First-principles data

Zr3IrGa5 (space group P31m), Sn substituting for Ga (12-fold site), 1 in 15 by DFT (r2SCAN) -> electronic density of states near the Fermi level (within about 0.4 eV) 0.457 states/eV per atom
Eu<sub>2</sub>CN<sub>2</sub>Cl<sub>2</sub>(100) surface (space group C2/m, no. 12), 4.7 Å film by HSE12 -> magnetization M 2.00 μ_B/atom
Mg-Rh-In compound MgRh<sub>3</sub>In<sub>2</sub> (space group P-3m1, no. 164), (10-10) face, 7.7 Å film by MVS -> theoretical VBM–CBM gap 0.00 eV
LaWB<sub>4</sub> (lanthanum tungsten boride) (space group Cmmm, no. 65) by AM05 (remark: doubtful: it includes the strain energy of another functional's geometry) -> heat of formation -0.50 eV atom⁻¹
stannite ZnCu₂GeS₄ (space group I4̄2m, tetragonal), niobium substitutional on germanium, 1 in 5 by DFT-LDA -> theoretical energy gap between occupied and unoccupied states 0.000 eV
YbIr, (110) film, about 12 Å thick, with Co for the outermost Ir by MS-B86bl (remark: 4f moments left out) -> magnetization M 0.43 μ_B/atom
Ca<sub>2</sub>Al<sub>3</sub>Si<sub>4</sub> (calcium aluminum silicide) (space group P2<sub>1</sub>, no. 4), neutral vacancy on the Al sublattice (V<sub>Al</sub>) (7-fold site), 36-atom cell by DFT (r2SCAN) -> electronic density of states near the Fermi level (within about 0.4 eV) 0.316 states/eV per atom
Cu-Sn compound CuSn<sub>4</sub> (space group P4/nbm, no. 125), (101) face, 8.6 Å film by optB86b-vdW -> theoretical VBM–CBM gap 0.00 eV
Ba-Pt-Ga compound BaPtGa (space group P2<sub>1</sub>3, no. 198), neutral vacancy on the Ga sublattice (V<sub>Ga</sub>), 24-atom cell by hybrid DFT (HSE06) -> electronic density of states near the Fermi level (within about 0.4 eV) 0.438 states/eV per atom
Zr2TiNb3N6 (space group P3m1), C substituting for N (site 3 of 6), 1 in 24 by DFT (r2SCAN) -> substitution energy 1.68 eV
rock-salt InAs (space group Fm-3m), Si substituting for As, 3.7% Si by DFT (r2SCAN) (remark: doubtful: the k-mesh, or the interpolation on it, may be too coarse) -> average of the 6 shortest interatomic distances from the doping site 2.839 Å
Na(111) surface (space group Im-3m, no. 229), 19.3 Å film by DFT (r2SCAN) -> work function φ 2.62 eV [expt.: Na (Im-3m): work function 2.75 eV (very pure sample)]
Zr-Pt-Zn compound ZrPtZn<sub>2</sub> (space group F-43m, no. 216) by hybrid DFT (HSE06) -> electronic density of states near the Fermi level (within about 0.4 eV) 0.324 states/eV per atom
CaVGe<sub>3</sub> (calcium vanadium germanide) (space group P6<sub>3</sub>/mmc, no. 194), (11-20) face, 6.1 Å film by DFT (r2SCAN) -> mean nearest-neighbour distance 2.575 Å, slab thickness d between the centres of the outermost atoms 5.777 Å, minimum atomic pair distance r<sub>min</sub> 2.435 Å
CaAg<sub>2</sub>Se<sub>2</sub> (calcium silver selenide) (space group P-3m1, no. 164), (11-20) face, 4.3 Å film by mBEEF (remark: doubtful: it includes the strain energy of another functional's geometry) -> E<sub>surf</sub> 0.39 J m-2
Mg5ZrTa3 (space group Imm2) by DFT (r2SCAN) -> calculated density 6.792 g/cm³, mean nearest-neighbour distance 2.861 Å, a-axis length 3.567 Å, lattice parameter b 10.17 Å, unit-cell parameter c 10.18 Å, mean bond length at the Zr site for 12-fold coordination 3.104 Å